Simulation summary

[DFT-r2SCAN] monoclinic Ga2O3, Ga vacancy defect paired with Zr replacing Ga, charge -2, on the Ga site with 4 O at 1.84 to 1.87 Å, atom: Zr with 6 O at 2.05 to 2.09 Å, part of the defect: ground-state Bader charge of Zr = 2.65 e
[DD-PBE0 on HSE06 geometries] wurtzite GaN (P63mc), Ca on Ga's site next to interstitial H, charge +1, spin 1/2, about C1 symmetry, nucleus: Ga with 4 N at 1.91 to 1.98 Å, 1.98 Å from the atom with the most spin (remark: the isotropic part lacks core polarization): ⁶⁹Ga isotropic hyperfine coupling = -83.1 MHz, ⁶⁹Ga anisotropic hyperfine parameter b (A∥ = a + 2b) = 1.94 MHz
[DFT-r2SCAN] MoC (P-6m2), Ta migration by the vacancy mechanism, on Mo's site, paired with a vacancy of Mo (remark: not checked against measurements): solute–vacancy binding enthalpy at 0 K (positive when the pair is bound) = 0.23 eV
[HSE06 on r2SCAN geometries] a-In–Ga–Zn–O with cation ratio In:Ga:Zn = 5:1:3, O atom (bonded to 4 In at 2.11 to 2.21 Å), defect-free, quenched sample 5 (remark: such values missed their lab check; a learned potential made the glass): ¹⁷O quadrupolar coupling constant C_Q = 2.40 MHz
[LAK on r2SCAN geometries] a-In–Ga–Zn–O with cation ratio In:Ga:Zn = 4:2:3, O atom (bonded to 2 In and 2 Zn; 3.66 Å from the defect) at an O vacancy (charge 0; the missing O was bonded to 2 In and 2 Zn; nearest metals Zn at 1.8 Å, In at 1.9 Å, Zn at 2.1 Å, In at 2.4 Å and Ga at 3.4 Å) (remark: such values missed their lab check; a learned potential made the glass): ¹⁷O quadrupolar coupling constant C_Q = 1.57 MHz
[rev-vdW-DF2] Ru(Me-amd)2(CO)2 adsorbed on Al-terminated RuAl(100) precovered with 2.5 CH3 per nm², 1.61 nm² cell, Me-amd: N,N'-dimethylacetamidinate (remark: this method missed its lab check on clean surfaces): binding energy to the surface (negative if bound) = -2.77 eV, change in adsorption energy relative to the clean surface (positive = weaker binding) = -0.58 eV
[r2SCAN-D4/SMD//B3LYP-D4] the aqueous cleavage of the Si-N bond of Si(CH3)(NH2)2-NHSiH3 (a cluster model of SiCN) by F⁻ with NH4⁺, 3 further explicit waters, etchant at 1 mol/L, its parts already together, associative path (remark: this method missed its lab check): Gibbs free energy of association of the separated reactants into the reactant complex at 25 °C = 10.8 kJ/mol, Gibbs free energy of the first transition state (Si-F bond formation) relative to the separated reactants at 25 °C = 36.9 kJ/mol, free energy of intermediate 1 (adduct) at 25 °C with respect to the separated reactants = -9.9 kJ/mol, Gibbs energy ΔG of the 2nd intermediate (addition complex) relative to the infinitely separated reactants at 25 °C = 45.1 kJ/mol, Gibbs energy ΔG of transition state 3 (hydrogen transfer step) with respect to infinitely separated reactants at 25 °C = 42.5 kJ/mol, Gibbs free energy of the third intermediate (adduct) relative to the separated reactants at 25 °C = 25.3 kJ/mol
[transition-state theory on HSE06-D3(BJ)//r2SCAN+rVV10] ZnF2(110) with one added ZnF2 unit, ligand transfer F* + AlCl(CH3)2 → Cl* + AlF(CH3)2, which hands Cl to the added Zn atom (originally bonded to 5 F), 1.65 nm² cell (remark: r2SCAN+rVV10 missed its lab check on barriers; a higher saddle may lie on the way; the products lie above the transition state): log10 k_ads→TS (s⁻¹) at 150 °C, adsorbed state as reactant = 9.4, log10 k_ads→TS (s⁻¹) at 250 °C, adsorbed state as reactant = 10.2, log10 k_ads→TS (s⁻¹) at 350 °C, adsorbed state as reactant = 10.7
[harmonic transition-state theory on r2SCAN+rVV10//rev-vdW-DF2] reaction Rh(acac)(cod)* → Rh(CH3C(O)CHC(CH2)O)(cod)* + H* on Rh(211) precovered with 4.5 Si per nm², 1.78 nm² cell, acac: acetylacetonate, cod: 1,5-cyclooctadiene (remark: the same calculation in rev-vdW-DF2 missed its lab check on clean surfaces' barriers; the slab's lower magnetic state isn't used; may be too fast, as any rise to the separated fragments isn't counted): log10 of the rate constant of the forward reaction in s⁻¹ at 200 °C = 6.6, log10 of the rate constant of the forward reaction in s⁻¹ at 300 °C = 7.7, log10 of the rate constant of the forward reaction in s⁻¹ at 400 °C = 8.5, log10 of the fraction of gas-phase collisions with the surface that lead to reaction at 300 °C = 0.0
[DFT-r2SCAN] Si-I, interstitial O atom paired with an interstitial N atom, net spin 0 μB at charge +1 and 1 μB at charge 0 (remark: one charge is never the lowest (negative U); this method missed its lab check): (+/0) level relative to the valence band maximum = 0.76 eV, (+/0) level's depth below the conduction band minimum = 0.01 eV
[harmonic transition-state theory on optB88-vdW//rev-vdW-DF2] the reaction SiH3CH3* → SiH2CH3* + H* on Co/Si-terminated CoSi(100) precovered with 1.9 (Cp) per nm², 1.56 nm² cell (remark: the same calculation in rev-vdW-DF2 missed its lab check on clean surfaces' barriers): base-10 logarithm of the per-site reverse rate constant in s⁻¹ at 300 °C and unit coverages = 9.2, log10 γ (reaction probability per gas-phase collision with the surface, no blocking by the layer, 300 °C) = 0.0
[DFT-r2SCAN] heavily bromine-doped ZnTe (F-43m, 1.1×10²¹ dopant atoms/cm³ on 6.25% of the tellurium sites), periodic array of neutral dopants, at the undoped r2SCAN+rVV10 lattice, no spin-orbit coupling (remark: the same calculation in HSE06 missed its lab check): calculated doped-minus-undoped band gap difference using the host-like band edges = -0.162 eV
[r2SCAN+rVV10] bixbyite Y2O3(111) ALD starting surface with 3.1 bridging hydroxyls (OH) per nm², reaction O-H* + Si2Cl6 → O-Si(SiCl3)Cl2* + HCl (first ligand exchange; SiCl3 = trichlorosilyl), 1.94 nm² cell (remark: not checked against measurements): adsorption energy before reaction, E(adsorbed) − E(separated) = -2.72 eV, ΔE_rxn from the separated reactants to the separated products, at the most favourable site found = -1.30 eV
[transition-state theory on PBEsol with r2SCAN+rVV10's prefactor] isolated Bi adatom at the A-type step (square microfacet) of Ir(111) (remark: the same calculation in r2SCAN+rVV10 missed its lab check on barriers): periphery-diffusion hopping rate per path along the foot of the step at 25 °C = 180 s⁻¹, periphery-diffusion hopping rate per path along the foot of the step at 100 °C = 19000 s⁻¹, periphery-diffusion hopping rate per path along the foot of the step at 250 °C = 3.8e+06 s⁻¹, periphery-diffusion hopping rate per path along the foot of the step at 400 °C = 7.3e+07 s⁻¹
[transition-state theory on r2SCAN+rVV10] GeSe2 glass, reaction Ge-Se + HF → Ge-F + H-Se of one molecule with one Ge-Se bond, at one 2.37 Å bond picked as typical, with the attacked Ge bonded to 4 Se, and the leaving Se to 2 Ge at an angle of 98° to the bond (remark: not checked against measurements; a learned potential made the glass; the highest of 2 saddles; no tunnelling or back reaction): log10 of the attempt frequency in s⁻¹ at 25 °C, including the zero-point energy factor = 13.9, decadic logarithm of the rate coefficient in s⁻¹ for a molecule in the site neighbouring the bond at 400 °C = 2.5, decadic logarithm of the rate in s⁻¹, normalised per bond, with the dissolved molecules in equilibrium with 1 bar of gas at 400 °C = -0.9, log10 of the attempt frequency in s⁻¹ at 400 °C, including the zero-point energy factor = 13.0, decadic logarithm of the rate coefficient in s⁻¹ for a molecule in the site neighbouring the bond at 900 °C = 6.6, decadic logarithm of the rate in s⁻¹, normalised per bond, with the dissolved molecules in equilibrium with 1 bar of gas at 900 °C = 2.1
[HISS] HfZrO4 (Pc), Sc on Hf's site next to a vacancy of O, on the O site with 2 Hf + 1 Zr neighbours at a mean 2.11 Å, net spin 1 μB at charge +2 and 0 μB at charge +1 (remark: the host also self-traps holes; such values missed their lab check): optical ionization energy (vertical) for hole detrapping from charge +2 = 2.43 eV
[DFT-HSE06] Si2CN4 (Aea2), interstitial Ar atom: minimum Ar–C interatomic distance in charge state 0 = 2.70 Å, minimum Ar–N interatomic distance in charge state -2 = 2.83 Å, minimum Ar–C interatomic distance in charge state -4 = 2.83 Å
[r2SCAN+rVV10] monolayer NbOClBr in the NbOI2 structure with alternating Cl and Br bridges and metal–metal dimers across the Cl bridges, in a form with the cell's two metals shifted opposite ways, on its own relaxed lattice (remark: not checked against measurements): energy change on going from the polar form to this one = 4.66 meV per 8-atom cell
[transition-state theory on r2SCAN+rVV10] organosilicate glass (SiCOH) with CH2 as a quarter of its bridges (modelled as Si32C16O48H32), reaction Si-C + HBr → Si-Br + H-C of one molecule with one Si-C bond, at one 1.85 Å bond picked as typical, with the attacked Si bonded to 2 O and 2 C, and the leaving C to 2 H and 2 Si at angles of 110°, 110° and 111° to the bond (remark: not checked against measurements; the glass is a bond-switching model; may be several orders of magnitude too high; no tunnelling or back reaction): decadic logarithm of the rate coefficient in s⁻¹ for a molecule in the site neighbouring the bond at 25 °C = -21.3, decadic logarithm of the rate in s⁻¹, normalised per bond, with the dissolved molecules in equilibrium with 1 bar of gas at 25 °C = -21.3
[ωB97M-V/SMD//B3LYP-D4] the aqueous cleavage of the Ge-Ge bond of Ge(OH)-Ge at a corner of a ten-atom cage cut from germanium and capped with H, as on a (111) face (a cluster model of germanium) by F⁻, 3 further explicit waters, etchant at 1 mol/L, direct path with no adduct (remark: this method missed its lab check; the change with temperature is unreliable; ωB97M-V's barriers for Ge and SiGe are far above those from measured etch rates): free energy of activation ΔG_act (80 °C, max. rise from reactants or any prior minimum) = 153.2 kJ/mol, log10 of the pseudo-first-order Eyring rate constant per bond in s⁻¹ at 80 °C and 1 mol/L etchant = -9.8
[r2SCAN-D4//ωB97X-D3(BJ)] reactant complex of the gas-phase addition Mo((CH3)3CN)2Cl2 + CH3OH → Mo((CH3)3CNH)((CH3)3CN)(CH3O)Cl2, singlet (remark: not checked against measurements): enthalpy relative to the separated reactants at 298 K = -46.2 kJ/mol
[r2SCAN+rVV10] a-SiO2 with 4.1 OH/nm², etch step (*O)3Si(OH) + HF(g) + NH3(g) → (*O)2SiF(OH) + *OH + NH3(g) (HF breaking the Si-O back bond, with NH3 as the proton's relay), at a site where one Si atom starts bonded to O at 1.59, O at 1.61, O at 1.64, O at 1.65 Å, 1.45 nm² cell (remark: a proton is already shared or passed in the adsorbed state; one patch of a glass that a learned potential made; one site of one small amorphous model; the surface is metastable, as it has a lower form): ZPE correction to ΔE_coads of both molecules before reaction = 0.16 eV
[RPBE//r2SCAN+rVV10] diamond(100)-(2×1), with one H on each dimer atom, after adsorbing 15.8 O per nm², removal of one surface atom as C(g), 1.01 nm² cell (remark: not checked against measurements; an upper bound): removal energy of the most easily removed site found, with surface species providing any ligands = 9.16 eV
[r2SCAN+rVV10] hydrogenated amorphous silicon (a-Si:H) containing 10% hydrogen (H12Si108 supercell), reaction Si-H + CH3OH → Si-OCH3 + H2 of one molecule with one Si-H bond, at one 1.5 Å bond picked as typical, with the attacked Si bonded to H at 1.50, Si at 2.33, Si at 2.35 and Si at 2.48 Å, and the leaving H to 1 Si, before the molecule comes (remark: a learned potential made the glass): net Bader charge of the silicon atom under attack = 0.65 e, partial charge (Bader) on the leaving H = -0.62 e